compound & space group & system & theory & remark & result \\
\hline
amorphous In-Ga-Zn oxide (In:Ga:Zn = 2:3:1) & - & O atom (bonded to 1 In and 2 Ga; 3.01 Å from the defect) at an O vacancy (charge +2; the missing O was bonded to 1 In, 2 Ga and 1 Zn; nearest metals Zn at 2.2 Å, Ga at 2.3 Å, Ga at 2.3 Å, In at 2.5 Å and Ga at 3.3 Å) & r2SCAN & such values missed their lab check; a learned potential made the glass; includes a lasting rearrangement of the glass & ¹⁷O QCC (C_Q) 5.84 MHz; EFG asymmetry parameter η 0.50 \\
am-Ga2O3 & - & O atom (bonded to 3 Ga at 1.85 to 1.89 Å) (the lower in coupling of 2 such), pristine structure from quench run 8 & r2SCAN with semicore states & such values missed their lab check; a learned potential made the glass & ¹⁷O QCC (C_Q) 6.28 MHz \\
3C-gallium monophosphide & - & magnesium incorporated on the gallium sublattice adjacent to a phosphorus monovacancy, ground-state structure at each charge state q & DD-r2SCAN & not checked against measurements & relaxation volume for q = -1, EF at the VBM -11.7 Å³; relaxation volume of the defect with charge -1, electron chemical potential at the CBM -8.8 Å³; (dE_f/dε_∥)_min over orientations, (001) biaxial strain, tension positive, q = -1, EF = E_VBM 40 meV/%; largest (most positive) strain derivative of the formation energy among defect orientations, (001) biaxial tension, charge state -1, Fermi level at the valence band maximum 148 meV/%; strain derivative of the defect formation energy for uniaxial stress along [110] (tensile strain positive), charge state -1, EF at the VBM, minimum over defect orientations -11 meV/%; strain coefficient of the formation energy (tension positive) for uniaxial loading along [110] with free lateral relaxation, most positive over orientations, charge -1, Fermi level at EV 94 meV/% \\
parallel bilayer of GaSe-type InTe in AbbA BccB stacking & - & bottom-up stacking notation, uppercase anions & r2SCAN+rVV10 & not checked against measurements & out-of-plane potential difference (top minus bottom, in vacuum) -32.8 mV; ΔV (electrostatic potential averaged over atomic sites, top layer − bottom layer) -33.7 mV; interlayer charge transfer (electrons moved from the lower to the upper layer) 1.07 ×10¹² cm⁻² \\
decomposition of adsorbed Ru(C6H6)(chd) to adsorbed Ru(C6H6) and adsorbed 1,3-cyclohexadiene on Ru(10-15) & - & chd: 1,3-cyclohexadiene & harmonic transition-state theory on optB88-vdW//rev-vdW-DF2 & the same calculation in rev-vdW-DF2 missed its lab check on barriers; an adsorbate's ring lies on the surface, and has nearly left its metal; the barrier may be too low, as DFT didn't follow the whole path; DFT didn't follow the whole path & log10(kf/s⁻¹) at 200 °C 11.1; log10(kf/s⁻¹) at 300 °C 11.4; log10(kf/s⁻¹) at 400 °C 11.6 \\
reaction Hf(cyclo[CCHCHCHCH])CpCl* → Hf(cyclo[CCHCHCHCH])(Cp)* + Cl* on Hf/N-terminated HfN(100) & - & - & r2SCAN+rVV10//rev-vdW-DF2 & this method puts whole depositions too far uphill & ΔrE for separately adsorbed species 0.25 eV \\
monoclinic HfO2 & P21/c & interstitial C, in the growth that favours it most, with chemical potentials relative to the elements of 0 eV for C & r2SCAN with HSE06 band edges & a lower state may be missing; not checked against measurements & defect formation energy at the valence band maximum (q = -1) 9.60 eV; defect formation energy at the valence band maximum (q = -2) 13.03 eV \\
a-Ga-Zn-O (cation ratio Ga:Zn = 1:5) & - & Zn atom (bonded to 4 O; to 5 O without the defect; 2.29 Å from the defect) at an O vacancy with one H 2.4 Å away (charge -1; as H on metal; the missing O was bonded to 4 Zn; the metals nearest to the vacant site are Zn at 1.6 Å, Zn at 1.6 Å, Zn at 1.8 Å, Zn at 2.3 Å and Zn at 3.2 Å) & r2SCAN & not checked against measurements; a learned potential made the glass; the structure isn't a minimum in HSE06; it may ionize in a larger cell; metals trap two of the electrons, and in HSE06 such forms are almost never as stable as charge +1; without the cell's charged background, about 0.2 eV higher per unit of positive charge; with the core hole its sign may differ & initial-state contribution to the Zn 1s binding energy shift from the average over Zn atoms in the defect-free film 0.41 eV; initial-state Zn 1s core-level shift (CLS) from the same atom's binding energy in the pristine structure 0.53 eV \\
C (carbon) & Fd-3m, cubic & substitutional aluminum adjacent to substitutional nitrogen, charge -1, spin 1/2, about Cs symmetry, nucleus: Al with 1 N at 1.71 Å and 3 C at 1.78 to 1.80 Å, part of the defect, 2.64 Å from the atom with the most spin & DD-PBE0 on HSE06 geometries & the isotropic part lacks core polarization & ²⁷Al isotropic hyperfine coupling constant -2.44 MHz; ²⁷Al dipolar hyperfine coupling b (A∥ = a_iso + 2b) 0.78 MHz \\
Si–Si scission by aqueous HF/CH3COOH in SiH(SiH3)2-SiH3 (Si cluster model) & - & reactants plus 3 explicit H2O, preformed etchant complex conc. 1 M, associative mechanism & ωB97M-V/C-PCM//B3LYP-D4 & this method missed its lab check & Gibbs energy change ΔG for forming the prereaction complex from the separated reactants at 25 °C 32.1 kJ mol⁻¹ \\
monoclinic zirconium(IV) oxide & P21/c, monoclinic & cadmium incorporated on the zirconium sublattice, charge -1, spin 1/2, about C1 symmetry, nucleus: Zr with 7 O at 2.06 to 2.29 Å, 2.15 Å from the atom with the most spin & DD-PBE0 on HSE06 geometries & this charge is never the stable one & ⁹¹Zr quadrupole coupling constant CQ 26.8 MHz; ∫(ρ↑ − ρ↓) dV over the atom's Voronoi cell -0.008 electrons \\
LiF surface with (100) orientation & - & reaction Li(CF3COO)* → Li vacancy + Li(CF3COO)(g) at a top Li atom (originally bonded to 5 F), 1.18 nm² supercell & rev-vdW-DF2//r2SCAN+rVV10 & not checked against measurements & energy change on desorption of the etch product 2.88 eV \\